Simulation summary

[transition-state theory on HSE06-D3(BJ)//r²SCAN+rVV10] methylated a-SiO₂ representing SiOCH, with surface densities of 2.8 nm⁻² for Si-CH₃ and 1.4 nm⁻² for OH, reaction Ru(tmm)(CO)3 → Ru(tmm)(CO)2* + CO (Ru(tmm)(CO)3 = tricarbonyl(trimethylenemethane)ruthenium) at a full inhibitor layer of butyltrihydroxysilane (bound by Si(nBu)(OH)3 → SiC4H11O3* + H*; 2.8 per nm²), less one molecule per cell,, 1.45 nm² periodic slab, gas held at 10 Pa (remark: not checked against measurements; from a constrained structure, not a true saddle; one patch of a glass that a learned potential made; the slab may have a lower form; with estimated vibrations): lg(k/s⁻¹) for the reaction starting from the adsorbed state, 250 °C = -7.5
[r2SCAN] amorphous form of InGaZnO₄, O atom (bonded to 2 In and 2 Zn at 1.87 to 2.26 Å), quenched structure 8, no defects (remark: such values missed their lab check; a learned potential made the glass): ¹⁷O QCC (C_Q) = -1.13 MHz, quadrupolar asymmetry = 0.87